Calculated properties

half-Heusler TiNiSn in F-43m / HSE06 / calculated least direct gap: 1.60 eV / density: 7.34 g/cm³; vs measured: density = 7.14 g/cm³ (AgAsMg type, powder, X-ray density)
Bi2CuO4 (copper bismuth oxide) in No. 130 / r²SCAN+rVV10 / density: 8.79 g/cm³ / energy above competing phases: -29 meV/atom / cohesive energy: 4.16 eV/atom; vs measured: density = 8.64 g/cm³ (kusachiite, X-ray density)
DyAsTe in Pnma / HSE06 (remark: 4f levels left out) / calculated least direct gap: 0.55 eV
RbPbCl3 in Cmcm / HSE06 / calculated least direct gap: 4.88 eV
cubic spinel lithium manganese oxide / r2SCAN / density: 4.58 g/cm³ / cohesive energy: 4.89 eV/atom; vs measured: density = 4.28 g/cm³ (spinel, theoretical (fully dense) value)
B1 F10 Nb1 Pb1 in No. 1 / HSE06 / calculated band gap: 6.3 eV
Ir1 K4 O4 in No. 87 / r2SCAN / energy of formation: -1.4 eV/atom
F5 Ni2 in No. 2 / r²SCAN+U / largest atomic moment: 1.73 μB / magnetisation: 0.12 T / lead of parallel spins over the best other order: -9 meV per magnetic atom